Computed values

Sn2VF8 [C2/m] was studied in HSE06, where its size of the largest magnetic moment inside any vanadium atomic sphere equals 0.77 Bohr magnetons.